RPBE//rev-vdW-DF2 run on the reaction Mo(PhEt)2(g) + 32 H2O(g) → Mo(s) + 16 CO2(g) + 42 H2(g), PhEt: ethylbenzene (remark: this method missed its lab check, putting depositions too far uphill) finished: electronic energy of reaction = 13.50 eV, reaction free energy ΔG(T = 200 °C, p_i = 1 bar for each gas) = -6.74 eV, reaction free energy ΔG(T = 300 °C, p_i = 1 bar for each gas) = -9.41 eV, reaction free energy ΔG(T = 400 °C, p_i = 1 bar for each gas) = -12.19 eV
rev-vdW-DF2 run on reaction IrCp(CO)2(g) + 29/2 O3(g) → Ir(s) + 7 CO2(g) + 29/2 O2(g) + 5/2 H2O(g) (remark: this method missed its lab check, putting depositions too far uphill) finished: electronic energy of reaction = -50.65 eV, reaction free energy ΔG(T = 200 °C, p_i = 1 bar for each gas) = -55.99 eV, reaction free energy ΔG(T = 300 °C, p_i = 1 bar for each gas) = -57.17 eV, reaction free energy ΔG(T = 400 °C, p_i = 1 bar for each gas) = -58.31 eV